r2SCAN meta-GGA predicts that Ti substituting for Si at the (011) twin boundary in C54 TiSi2 (0.88 solute atoms per nm², with a the shortest axis and c the longest) has a shortest Ti-Si distance of 2.47 Å, a shortest Ti-Ti distance of 2.57 Å, a Bader charge of the Ti solute of 0.97 e and an expansion normal to the boundary, relative to the clean one of 0.04 Å.